We ran DFT (r2SCAN) on orthorhombic Zr2Co5B4 (Fmmm, orthorhombic) and found that its magnetization M is 0.00 Bohr magnetons per atom.
We ran DFT (r2SCAN) on monoclinic Zr3PSe3 (P2_1/m, monoclinic) and found that its volume-normalised absorption cross-section of a small spherical particle in water over 400–700 nm is 19 μm²/μm³ and its volume-normalised absorption cross-section of a small spherical particle in water over 700–1350 nm is 7.8 μm²/μm³.
When trigonal TlAcUO6 (P-31c, trigonal) is calculated with DFT (r2SCAN), the main component Vzz of the EFG tensor at O is 4.22 ×10²¹ V/m², the EFG asymmetry parameter η at the O site is 0.57, the magnitude of e²qQ/h at the O site is 2.61 MHz and the highest pure quadrupole resonance frequency of oxygen is 0.743 MHz.
When CuMgMn3O8 (C2/m) is calculated with r²SCAN+U, the average Bader volume of Cu is 8.9 Å³, the average Bader volume of Mg is 4.8 Å³, the average Bader volume of Mn is 6.7 Å³ and the average Bader volume of O is 13.6 Å³.